First-principles data

Crystal  Space group  Case  Theory  Result  experiment
CdPbSSe  P6_3mc  -  HSE06  density 5.529 g cm⁻³; average nearest-neighbour interatomic distance 2.663 angstrom; lattice parameter a 4.377 angstrom; lattice parameter c 15.59 angstrom; mean bond length between the Pb site and its 4 nearest neighbours 2.886 angstrom  -
Lu2Ni2GeSi  P-6m2  -  PBEsol  density 9.654 g cm⁻³; average nearest-neighbour interatomic distance 2.539 angstrom; lattice parameter a 4.092 angstrom; lattice parameter c 6.739 angstrom; mean bond length between the Lu site and its 12 nearest neighbours 2.902 angstrom  -
Zr3Te  Pm-3m  -  r2SCAN  density 7.611 g cm⁻³; average nearest-neighbour interatomic distance 3.140 angstrom; lattice parameter a 4.440 angstrom; mean bond length between the Zr site and its 12 nearest neighbours 3.140 angstrom  -
Au2GeS3  Cc  -  PBEsol  density 7.217 g cm⁻³; average nearest-neighbour interatomic distance 2.278 angstrom; lattice parameter a 6.743 angstrom; lattice constant b 11.95 angstrom; lattice parameter c 6.669 angstrom; conventional unit-cell parameter β 105.3 deg  -
Mo2PtSnS8  P-6m2  -  rVV10  density 5.258 g cm⁻³; average nearest-neighbour interatomic distance 2.498 angstrom; lattice parameter a 3.386 angstrom; lattice parameter c 24.24 angstrom; mean bond length between the Sn site and its 6 nearest neighbours 2.570 angstrom  -
In2Se2S  Cm  -  r²SCAN+D3(BJ)  density 5.331 g cm⁻³; average nearest-neighbour interatomic distance 2.567 angstrom; lattice parameter a 19.61 angstrom; lattice constant b 4.051 angstrom; lattice parameter c 6.582 angstrom; conventional unit-cell parameter β 91.26 deg  -
MgK2I4  I4/mmm  -  r2SCAN  density 3.427 g cm⁻³; average nearest-neighbour interatomic distance 3.067 angstrom; lattice parameter a 5.795 angstrom; lattice parameter c 17.61 angstrom; mean bond length between the K site and its 9 nearest neighbours 3.897 angstrom  -
Rb6Cl2IBr3  C2  -  r2SCAN  density 3.190 g cm⁻³; average nearest-neighbour interatomic distance 3.377 angstrom; lattice parameter a 8.472 angstrom; lattice constant b 14.66 angstrom; lattice parameter c 8.467 angstrom; conventional unit-cell parameter β 109.8 deg  -
IrV5  Cmmm  -  r2SCAN  density 9.366 g cm⁻³; average nearest-neighbour interatomic distance 2.565 angstrom; lattice parameter a 4.209 angstrom; lattice constant b 8.964 angstrom; lattice parameter c 4.200 angstrom; mean bond length between the Ir site and its 8 nearest neighbours 2.585 angstrom  -
Au4CuSi  Cmmm  -  r2SCAN  density 15.32 g cm⁻³; average nearest-neighbour interatomic distance 2.659 angstrom; lattice parameter a 4.183 angstrom; lattice constant b 10.86 angstrom; lattice parameter c 4.195 angstrom; mean bond length between the Si site and its 12 nearest neighbours 2.764 angstrom  -
Ag5Nb  P4/mmm  -  r2SCAN  density 10.13 g cm⁻³; average nearest-neighbour interatomic distance 2.825 angstrom; lattice parameter a 2.825 angstrom; lattice parameter c 12.98 angstrom; mean bond length between the Nb site and its 12 nearest neighbours 2.929 angstrom  -
InAlPSb  R3m  -  r2SCAN  density 4.456 g cm⁻³; average nearest-neighbour interatomic distance 2.539 angstrom; lattice parameter a 4.254 angstrom; lattice parameter c 42.01 angstrom; mean bond length between the Al site and its 4 nearest neighbours 2.568 angstrom  -
Ta3Co  P4/mmm  -  r2SCAN  density 15.58 g cm⁻³; average nearest-neighbour interatomic distance 2.724 angstrom; lattice parameter a 3.187 angstrom; lattice parameter c 6.315 angstrom; mean bond length between the Co site and its 8 nearest neighbours 2.695 angstrom  -
ordered ZnSiAs1.5P0.5  C2  -  r2SCAN  density 4.420 g cm⁻³; average nearest-neighbour interatomic distance 2.329 angstrom; lattice parameter a 12.11 angstrom; lattice constant b 5.557 angstrom; lattice parameter c 5.538 angstrom; conventional unit-cell parameter β 116.9 deg  -
Y2La2O  P4/mmm  -  r2SCAN  density 5.803 g cm⁻³; average nearest-neighbour interatomic distance 2.714 angstrom; lattice parameter a 5.416 angstrom; lattice parameter c 4.601 angstrom; mean bond length at the La site for 2-fold coordination 2.708 angstrom; mean bond length at the Y site for 2-fold coordination 2.927 angstrom  -
MgBa2S2Cl2  I4/mmm  -  r2SCAN  density 3.689 g cm⁻³; average nearest-neighbour interatomic distance 2.774 angstrom; lattice parameter a 4.949 angstrom; lattice parameter c 15.95 angstrom; mean Cl NN distance 2.846 angstrom  -
BeSeO4  I-4  -  HSE06  density 3.160 g cm⁻³; average nearest-neighbour interatomic distance 1.626 angstrom; lattice parameter a 4.731 angstrom; lattice parameter c 7.138 angstrom; mean bond length between the Be site and its 4 nearest neighbours 1.625 angstrom  -
Al3Ru  Pm-3n  -  r2SCAN  density 5.239 g cm⁻³; average nearest-neighbour interatomic distance 2.506 angstrom; lattice parameter a 4.868 angstrom; mean bond length between the Ru site and its 12 nearest neighbours 2.721 angstrom  -
B2PSb  C2/m  -  PBEsol  density 5.752 g cm⁻³; average nearest-neighbour interatomic distance 2.251 angstrom; lattice parameter a 5.625 angstrom; lattice constant b 3.243 angstrom; lattice parameter c 5.820 angstrom; conventional unit-cell parameter β 108.5 deg  -
W2V  C2/m  -  r2SCAN  density 15.47 g cm⁻³; average nearest-neighbour interatomic distance 2.674 angstrom; lattice parameter a 9.314 angstrom; lattice constant b 4.381 angstrom; lattice parameter c 5.371 angstrom; conventional unit-cell parameter β 124.9 deg  -
Bi4PtPd3La4  P-43m  -  PBEsol  density 9.849 g cm⁻³; average nearest-neighbour interatomic distance 2.960 angstrom; lattice parameter a 6.849 angstrom; mean bond length between the La site and its 4 nearest neighbours 2.966 angstrom  -
BeS  P4/nmm  -  r²SCAN+D3(BJ)  density 2.163 g cm⁻³; average nearest-neighbour interatomic distance 2.115 angstrom; lattice parameter a 3.475 angstrom; lattice parameter c 5.225 angstrom; mean bond length between the S site and its 4 nearest neighbours 2.115 angstrom  BeS (cubic, F-43m): density 2.36 g/cm³ (298 K)
Zn3BeTe4  P-43m  +3% biaxial strain in the (001) plane  r2SCAN  density 5.350 g cm⁻³; average nearest-neighbour interatomic distance 2.570 angstrom; d_min(Be–first shell) 2.513 angstrom; maximum distance from Be to its first-shell neighbors 2.513 angstrom; ε⊥ (normal to the (001) plane) -3.123 %  -
Rb2KTlI4  P2/m  -  r2SCAN  density 4.038 g cm⁻³; average nearest-neighbour interatomic distance 3.590 angstrom; lattice parameter a 8.863 angstrom; lattice constant b 5.114 angstrom; lattice parameter c 8.868 angstrom; conventional unit-cell parameter β 109.4 deg  -